DFT results

1. La2Pt8Sb in Amm2: r²SCAN average atomic basin volume of lanthanum from Bader analysis 20.6 Å³, average atomic basin volume of platinum from Bader analysis 19.8 Å³, average atomic basin volume of antimony from Bader analysis 19.2 Å³
2. MgAg2ZnAl in P3m1: r²SCAN ΔH_f -0.1 eV atom⁻¹
3. Ag3BiTe4 in Pmn2_1: r2SCAN+rVV10 calculated band gap with SOC 0.00 eV
4. TlVSbCl6 in P312: r2SCAN+U+rVV10 electron effective mass m_n* (density of states) 2.5 m_0, effective density of states for electrons at T = 300 K 9.9e+19 cm⁻³, ΔE to next CB (same spin) 0.00 eV, effective mass (holes) 18 m_0, m_dh* 12 m_0, hole effective density of states (Nv) at 300 K 1.1e+21 cm⁻³